DFT results

We ran DFT (r2SCAN) on the (101) surface of HfZr4O10 in I4/m (8.5 Å film) and found that its E_vac − E_VBM is 6.6 eV.
We ran DFT-PBEsol on a (11-20)-oriented ordered AlP0.5As0.5 surface in R3m, rhombohedral (9.9 Å film) and found that its E_vac − E_VBM is 5.5 eV.
We ran PBE+D3(BJ) on a sheet of 3R-MoSe2 in R3m (3 layers) (remark: doubtful) and found that its E_vac − E_VBM is 4.8 eV.
When an isolated sheet of InSb3Se3Te3 is calculated with rev-vdW-DF2 (remark: doubtful), the E_vac − E_VBM is 5.4 eV.
When an isolated sheet of HfSSe is calculated with hybrid DFT (HSE06), the E_vac − E_VBM is 6.3 eV.
We ran PBE0@PBE on a sheet of MoSSe in Pm (2 layers) (remark: doubtful) and found that its E_vac − E_VBM is 5.8 eV.
We ran HSE06@PBE on a neutral Se vacancy (site 1 of 3) in a sheet of Sn2PtS3Se3 (27-atom cell) (remark: doubtful) and found that its E_vac − E_VBM is 5.8 eV.
When a (11-20)-oriented GaAl4PAs4 surface in R3m, rhombohedral (4.0 Å film) is calculated with DFT-PBE, the E_vac − E_VBM is 5.6 eV.